Computed values

Formula  Symmetry  System  Functional  Remark  Result
orthorhombic CN<sub>4</sub>Si<sub>2</sub>  Aea2  vanadium-on-C substitution  r2SCAN  -  unpaired-electron count n<sub>unp</sub> at a net charge of +2 1; unpaired-electron count n<sub>unp</sub> at a net charge of +1 0.0; unpaired-electron count n<sub>unp</sub> at a net charge of 0 1; unpaired-electron count n<sub>unp</sub> at a net charge of -2 1; unpaired-electron count n<sub>unp</sub> at a net charge of -3 0.0; V site-projected magnetic moment inside the PAW augmentation sphere, defect charge +2 -0.21 μB
cubic ordered Ga<sub>0.25</sub>Al<sub>0.75</sub>P  P-43m  Co-on-Ga substitution (CoGa), ordered alloy  r2SCAN  -  unpaired-electron count n<sub>unp</sub> at a net charge of +1 1; unpaired-electron count n<sub>unp</sub> at a net charge of -1 3; Co site-projected magnetic moment inside the PAW augmentation sphere, defect charge +1 0.97 μB; Co site-projected magnetic moment inside the PAW augmentation sphere, defect charge -1 2.21 μB
alpha-As2Te3  C2/m  Nb on As's site, on the 4i site with 6 Te neighbours at a mean 2.87 Å  r2SCAN+rVV10  the spin is unsure  unpaired-electron count n<sub>unp</sub> at a net charge of +2 0.0; unpaired-electron count n<sub>unp</sub> at a net charge of +1 1; unpaired-electron count n<sub>unp</sub> at a net charge of -2 0.0; Nb site-projected magnetic moment inside the PAW augmentation sphere, defect charge +1 0.74 μB
ZnInGaO4  R3m  Ca on In's site  r2SCAN  -  unpaired-electron count n<sub>unp</sub> at a net charge of +1 0.0